When Al₅InSb₆ in P31m is calculated with HSE06@PBE, the calculated band-gap energy is 1.48 eV.
We ran BLYP on ZrRu₆Si₆ in P6/mmm (in the ZrCo₆Si₆ lattice) and found that its calculated band-gap energy is 0.00 eV.